First-principles data

DFT-HSE06 predicts that Al7P3As4 (space group R3m, rhombohedral) (on the lattice of Ga7P3As4) has a calculated smallest direct gap of 2.902 eV. DFT-HSE06 gives In5Ga2As7 (space group R3m) (on the lattice of In5Ga2P7) a calculated smallest direct gap of 0.956 eV.